Simulation summary

formula  symmetry  case  theory  remark  result
HfTi2MoN4  P3m1  at 3 GPa  DFT (PBE)  -  density of states within about 0.2 eV of the Fermi level 0.581 states/eV per atom
AlB$_3$N$_2$P$_2$  P$\bar{6}$m2, No. 187  -  rev-vdW-DF2  -  theoretical smallest direct gap 0.669 eV
bismuth  Pmma, No. 51  relaxed from P2/m  r2SCAN+D3(BJ)  -  mean Fermi velocity 16.00 10⁵ m/s
intermetallic AgIn  P$\bar{3}$m1, No. 164  +1% isotropic strain within the (0001) plane  r2SCAN meta-GGA  doubtful: the k-mesh, or the interpolation on it, may be too coarse  density of states within about 0.2 eV of the Fermi level 0.353 states/eV per atom; mean Fermi velocity 9.830 10⁵ m/s
Zn$_2$SnSiO$_6$  R3, No. 146  +3.38% shear deformation between [0001] and [1$\bar{1}$00]  PBE+D3(BJ)  -  theoretical smallest direct gap 1.823 eV
LiTlZn$_2$H$_6$ (lithium thallium zinc hydride)  P4/mmm, No. 123  pressure: 5 GPa  PET-OMat-S (machine-learned potential)  -  volume 10 Å³ per atom
YInAl2O6  R32  -2% biaxial strain in the (0001) plane  DFT (PBE)  -  lattice constant a 5.163 Å; lattice constant c 13.02 Å; density 5.862 g/cm³; mean distance to the nearest neighbour 1.940 Å; shortest distance from In to its first shell of neighbours 2.098 Å; longest distance from In to its first shell of neighbours 2.098 Å
Sb$_4$SSe$_2$Te$_3$  -  nanosheet  WC  doubtful  electron affinity 4.6 eV